DFT results

In(C2H4NO2)2(H2O)2⁺ (aq), octahedral, singlet, ligand bound by 2 amine N and 2 carboxyl O; ligand, in any protonation state: glycinate; B3LYP-D4/C-PCM with no outer waters; In–O_carboxyl bond distance 2.177 Å; bond length d(In–N) to the amine donor 2.238 Å; In–OH2 bond length 2.265 Å
amorphous In-Ga-Zn oxide (In:Ga:Zn = 2:3:1), O atom (bonded to 3 Ga at 1.83 to 1.96 Å), defect-free, quenched sample 2; LAK on r²SCAN geometries (remark: such values missed their lab check; a learned potential made the glass); ¹⁷O quadrupolar coupling constant C_Q 4.89 MHz
the gas-phase reaction AlH2(OEt) → AlH3 + MeCHO; CCSD(T)//PBE0-D3(BJ) (remark: not checked against measurements); ΔH_rxn at 298 K 201.3 kJ/mol
amorphous Si3N4 with surface densities of 4.3 NH2 and 4.3 NH per nm², tetrakis(dimethylamido)hafnium adsorbed on a full inhibitor layer of HCOOH (bound by HCOOH + NH2* → CHO2* + NH3; 4.3 per nm²), 1.16 nm² surface unit cell, gas-phase pressure of 10 Pa; transition-state theory on HSE06-D3(BJ)//r²SCAN+rVV10 (remark: not checked against measurements; one patch of a glass that a learned potential made; the slab has a lower form; with estimated vibrations); log10(θ) at adsorption-desorption equilibrium for the intact molecule, 250 °C, reactions ignored -8.0